DFT results

Formula; Symmetry; System; experiment; Method; Remark; Result
monoclinic SrCa5O6; C2/m, No. 12; -; -; GW (G0W0 from r2SCAN); -; calculated minimum direct band gap 6.156 eV
hexagonal Hf2NiAsP; P63/mmc, No. 194; -; -; r²SCAN; -; "unit cell dimension a 3.766 Å; lattice constant c 13.22 Å"
Rb4BeP2; -; slab cut parallel to the (11-20) plane, about 9 Å thick (on the ordered crystal's own axes); -; HSE; -; E_vac − E_CBM 1.9 eV
orthorhombic Ta5Ti3C8; C222, No. 21; neutral titanium vacancy (site 2 of 2), 32-atom cell, from the pure elements; -; HSE; doubtful: it includes the strain energy of another functional's geometry; formation energy 6.4 eV
Mg4Ni5Sn6; Cm; neutral Mg vacancy (site 3 of 4), 45-atom cell, from the pure elements; -; r²SCAN; -; formation energy 2.1 eV
(100)-oriented orthorhombic In5N2PAs2 surface; Imm2, No. 44; 3.9 Å film; -; GGA-PBEsol; -; E_vac − E_CBM 3.9 eV
NaCl-type strontium sulfide; -; neutral hydrogen interstitial, 32-atom cell; -; MS0; -; "total magnetization of the cell 1 Bohr magnetons; highest spin magnetic moment among all atomic sites 0.232 Bohr magnetons"
(100)-oriented tetragonal TaIrZn2 surface; I-4m2, No. 119; 4.2 Å film; -; GGA-PBEsol; -; E_surf 2.0 J/m²
trigonal ZrOsAs; P31m, No. 157; neutral zirconium-on-osmium antisite, 27-atom cell, from the pure elements; -; MS-PBEl; doubtful: it includes the strain energy of another functional's geometry; formation energy 0.1 eV
triclinic In3Al3P4Sb2; P1, No. 1; neutral oxygen interstitial, 24-atom cell; -; r²SCAN; -; largest displacement magnitude among host-lattice atoms 0.519 Å
hexagonal BaAuSb; P63/mmc, No. 194; neutral gold-on-antimony antisite, 24-atom cell, from the pure elements; -; GGA-PBEsol; -; formation energy 1.1 eV
tetragonal Ta4CoSi; P4/mcc, No. 124; -; -; GGA-PBEsol; without LO-TO splitting; highest Γ-point phonon frequency 443 cm⁻¹
monoclinic NaLiScSbS4; P2/m, No. 10; -; -; r²SCAN; -; bulk modulus K 53 GPa
Ag4Cu5; -; (001) film, about 12 Å thick ({531} on the underlying cubic axes), with Al for the outermost Ag; -; GGA-PBEsol; -; work function Φ 4.4 eV
CoGe2; -; (100) film, about 7 Å thick, with Ni for the outermost Co; -; GGA-PBEsol; -; "⟨dNN⟩ 2.403 Å; thickness d from the bottommost to the topmost atom 5.619 Å; shortest interatomic distance between a substituted site and the remainder of the film 2.362 Å"
tetragonal MnFe2CoNi2; P4/mmm, No. 123; -; -; MEAM (force field); -; "G_Hill 63.29 GPa; isotropic Young's modulus in the Voigt–Reuss–Hill (VRH) scheme 170.2 GPa; c11 330.3 GPa; c12 77.29 GPa; c13 140.6 GPa; c33 265.8 GPa"
orthorhombic MoCoSi; Pnma, No. 62; -; -; r2SCAN+rVV10; -; atomic volume 12 A^3/atom
rhombohedral LaOH; R-3m, No. 166; neutral hydrogen vacancy, 24-atom cell; -; r2SCAN+D3(BJ); -; "total magnetization of the cell 1 Bohr magnetons; highest spin magnetic moment among all atomic sites 0.051 Bohr magnetons"
monoclinic Ta4MoVC6; C2/m, No. 12; -; -; r²SCAN; -; ΔEf -0.6 eV per atom
trigonal Ca3Ni2Zn2Sb4; P-3m1, No. 164; -; -; r²SCAN; -; "unit cell dimension a 4.329 Å; lattice constant c 16.17 Å"
1T-hafnium diselenide; P-3m1, No. 164; nickel replacing hafnium, 1 in 18; undoped HfSe2 (CdI2 type, P-3m1): band gap 1.13 eV (indirect, optical absorption); HSE; -; "calculated largest spacing between adjacent energy levels near the Fermi level 0.790 eV; calculated gap between the highest occupied and lowest unoccupied levels 0.790 eV"
tetragonal lead(II) oxide; I4/m, No. 87; neutral native lead interstitial, 24-atom cell, Pb-rich; -; rVV10; -; formation energy 1.3 eV
rhombohedral HfPt2S6; R-3, No. 148; 2D sheet, 2 layers; -; r2SCAN+D3(BJ); -; cleavage energy Ecl 0.4 J/m²
(0001)-oriented trigonal Rh2Pt surface; P-3m1, No. 164; 13.2 Å film; -; r²SCAN; -; "⟨dNN⟩ 2.697 Å; distance between the top and bottom atomic planes of the slab 11.05 Å; smallest interatomic separation 2.659 Å"